Simulation summary

- LaIr4Sn2GeSb9 (space group P1): HSE calculated VBM–CBM gap 0.48 eV
- MoTc6Ge (space group P4/mmm): r²SCAN calculated VBM–CBM gap 0.00 eV
- bcc hafnium: r²SCAN calculated VBM–CBM gap 0.00 eV [measured: Hf (phase not stated): band gap 0 eV (a metal, no gap)]
- PNS (space group P2$_{1}$2$_{1}$2$_{1}$, No. 19): HSE calculated VBM–CBM gap 3.91 eV
- Y4Si3H4Br4F10 (space group P-1): r²SCAN calculated VBM–CBM gap 3.92 eV
- Sr$_{2}$La$_{3}$Nb$_{3}$O$_{14}$ (space group C2, No. 5): r²SCAN calculated VBM–CBM gap 3.27 eV
- Tl$_{2}$MgTe$_{2}$ (space group Ibam, No. 72): HSE calculated VBM–CBM gap 1.74 eV
- NaZn$_{2}$(HPO$_{4}$)(PO$_{4}$) (space group P$\bar{1}$, No. 2): HSE calculated VBM–CBM gap 6.11 eV
- gallium vanadate (GaVO$_{4}$) (space group Cmcm, No. 63): HSE calculated VBM–CBM gap 4.76 eV
- AgPtRhO$_{4}$ (space group Imma, No. 74): HSE calculated VBM–CBM gap 2.23 eV
- TlNbI3Br2Cl (space group P1): vdW-DF-cx calculated VBM–CBM gap 0.94 eV
- InNbO3 (space group R-3): r2SCANh calculated VBM–CBM gap 1.65 eV